Simulation summary

At the r2SCAN level, CoPd2Pt in P4mm, No. 99 shows a unscreened plasma energy of free electrons of 6.69 eV, a least unscreened plasma energy over polarisations of 5.41 eV, a lowest plasmon of 23.10 eV, a plasmonic quality −ε1/ε2 at 633 nm of 0.79, a sunlight absorbed by an opaque piece of 26 % and a daylight through a 10 nm film of 20 %.
According to r2SCAN, LaCuAgSi2 in I-4m2, No. 119 has a unscreened plasma energy of free electrons of 4.63 eV, a lowest plasmon of 14.25 eV, an interband onset of 0.35 eV, a sunlight absorbed by an opaque piece of 48 %, a daylight through a 10 nm film of 27 % and a width of hyperbolic range of 0.00 eV.
At the r2SCAN level, Ni2IrZn in Pmm2, No. 25 shows a unscreened plasma energy of free electrons of 4.60 eV, a least unscreened plasma energy over polarisations of 3.93 eV, a lowest plasmon of 14.45 eV, a plasmonic quality −ε1/ε2 at 633 nm of 0.43, a sunlight absorbed by an opaque piece of 32 % and a daylight through a 10 nm film of 19 %.
According to r2SCAN, YV2Al20 in Fd-3m, No. 227 has a unscreened plasma energy of free electrons of 2.75 eV, a lowest plasmon of 16.50 eV, a plasmonic quality −ε1/ε2 at 633 nm of 0.42, a sunlight absorbed by an opaque piece of 28 %, a daylight through a 10 nm film of 14 % and a mean interband ε2 from 800 to 2500 nm of 91.
At the r2SCAN level, LaPdIn4 in Cmcm, No. 63 shows a unscreened plasma energy of free electrons of 4.15 eV, a least unscreened plasma energy over polarisations of 3.41 eV, a lowest plasmon of 11.96 eV, a plasmonic quality −ε1/ε2 at 633 nm of 0.46, a sunlight absorbed by an opaque piece of 34 % and a daylight through a 10 nm film of 22 %.
According to r2SCAN, Ba2CuZn3Ge4 in P-4m2, No. 115 has a unscreened plasma energy of free electrons of 4.11 eV, a least unscreened plasma energy over polarisations of 2.96 eV, a lowest plasmon of 12.31 eV, a sunlight absorbed by an opaque piece of 43 %, a daylight through a 10 nm film of 28 % and a width of hyperbolic range of 0.09 eV.
At the r2SCAN level, Ti3Mn3Ge2Si in P-62m, No. 189 shows a unscreened plasma energy of free electrons of 2.18 eV, a least unscreened plasma energy over polarisations of 1.50 eV, a lowest plasmon of 18.52 eV, a plasmonic quality −ε1/ε2 at 633 nm of 0.00, a sunlight absorbed by an opaque piece of 46 % and a daylight through a 10 nm film of 27 %.
At the r2SCAN level, Sc6IrSb2 in P-62m, No. 189 shows a unscreened plasma energy of free electrons of 1.91 eV, a least unscreened plasma energy over polarisations of 1.39 eV, a lowest plasmon of 14.97 eV, a sunlight absorbed by an opaque piece of 52 %, a daylight through a 10 nm film of 42 % and a width of hyperbolic range of 0.00 eV.
At the r2SCAN level, Zr3TiPd2 in P4mm, No. 99 shows a unscreened plasma energy of free electrons of 4.12 eV, a least unscreened plasma energy over polarisations of 3.59 eV, a lowest plasmon of 12.41 eV, a plasmonic quality −ε1/ε2 at 633 nm of 0.26, a sunlight absorbed by an opaque piece of 38 % and a daylight through a 10 nm film of 18 %.
At the r2SCAN level, NiRuIrPt in P4mm shows a unscreened plasma energy of free electrons of 6.35 eV, a least unscreened plasma energy over polarisations of 5.26 eV, a plasmonic quality −ε1/ε2 at 633 nm of 0.76, a sunlight absorbed by an opaque piece of 22 %, a daylight through a 10 nm film of 10 % and a width of hyperbolic range of 0.00 eV.
According to r2SCAN, Sc2ZrCuO in P4/mmm, No. 123 has a unscreened plasma energy of free electrons of 3.28 eV, a least unscreened plasma energy over polarisations of 2.67 eV, a lowest plasmon of 8.29 eV, a sunlight absorbed by an opaque piece of 48 %, a daylight through a 10 nm film of 27 % and a width of hyperbolic range of 0.00 eV.
At the r2SCAN level, LaCo2Zn5 in Immm, No. 71 shows a unscreened plasma energy of free electrons of 3.71 eV, a least unscreened plasma energy over polarisations of 2.93 eV, a lowest plasmon of 12.97 eV, a plasmonic quality −ε1/ε2 at 633 nm of 0.44, a sunlight absorbed by an opaque piece of 34 % and a daylight through a 10 nm film of 22 %.
At the r2SCAN level, La2ScPt3Al4 in P-4m2, No. 115 shows a unscreened plasma energy of free electrons of 3.82 eV, a least unscreened plasma energy over polarisations of 1.87 eV, a lowest plasmon of 14.16 eV, a plasmonic quality −ε1/ε2 at 633 nm of 0.33, a sunlight absorbed by an opaque piece of 40 % and a daylight through a 10 nm film of 31 %.
According to r2SCAN, Cu3Ag in C2/m has a unscreened plasma energy of free electrons of 8.65 eV, a least unscreened plasma energy over polarisations of 8.49 eV, a plasmonic quality −ε1/ε2 at 633 nm of 1.7, a sunlight absorbed by an opaque piece of 18 %, a daylight through a 10 nm film of 44 % and a width of hyperbolic range of 0.00 eV.
At the r2SCAN level, Dy3Cu4Sn4 in Immm, No. 71 shows a unscreened plasma energy of free electrons of 3.17 eV, a least unscreened plasma energy over polarisations of 2.51 eV, a lowest plasmon of 14.30 eV, a sunlight absorbed by an opaque piece of 49 %, a daylight through a 10 nm film of 24 % and a width of hyperbolic range of 0.00 eV.
According to r2SCAN, LaCo2Ga in R-3m, No. 166 has a unscreened plasma energy of free electrons of 3.37 eV, a least unscreened plasma energy over polarisations of 2.72 eV, a lowest plasmon of 12.72 eV, a plasmonic quality −ε1/ε2 at 633 nm of 0.24, a sunlight absorbed by an opaque piece of 43 % and a daylight through a 10 nm film of 27 %.